First-principles data

Formula, Symmetry, Theory, Result, measured
PbV3O6(PO4), P21/c, r2SCAN+U, density 4.68 g/cm³; energy above competing phases 2 meV/atom, -
Zn3 Zr5, P6₃/mcm, r2SCAN, volume 19.7 Å³/atom, -
Cu1 S1, C2/m, PBE, density 4.91 g/cm³; energy above competing phases 92 meV/atom; cohesive energy 3.40 eV/atom; states at Fermi level 0.34 per eV per atom, "Cu1 S1 (P63/mmc): density = 4.76 g/cm³, cohesive energy = 668 kJ/mol, or 3.46 eV per atom (heats of formation)"
Ba3 O12 Os2 Zr2, Pn3̄m, r2SCAN, energy above competing phases 27 meV/atom, -